We ran r2SCAN on a neutral Mg_Ge center (8-fold site) in BaMg4Ge3 (space group No. 123) (32-atom supercell) and found that its average outward movement of the atoms coordinating the defect site is 0.061 Å and its maximum host-atom displacement is 0.092 Å.
When a neutral V_Co center (site 2 of 4) in TaNb3Co8 (space group No. 156) (36-atom supercell) is calculated with r2SCAN+rVV10, the density of states within about 0.4 eV of the Fermi energy is 1.155 states/eV per atom, the spin polarization P close to the Fermi level is -14.33 %, the net spin magnetization integrated over the cell is 41.55 μ_B and the largest local magnetic moment (spin contribution) is 1.786 μ_B.
We ran PBEsol on a Co_Ni center in Na2NiFeF7 weberite (sublattice concentration 1/4) (remark: not the ground state) and found that its net spin magnetization integrated over the cell is 29 μ_B and its largest local magnetic moment (spin contribution) is 3.993 μ_B.
We ran HISS on the (11-20) surface of LaCo2 (space group P6/mmm) (3.9 Å film) (remark: doubtful: the cells may be in different spin or electronic states, so their differences needn't come from the stated change) and found that its density of states within about 0.2 eV of the Fermi energy is 0.211 states/eV per atom, its spin polarization P close to the Fermi level is 92.36 % and its largest local magnetic moment (spin contribution) is 1.920 μ_B.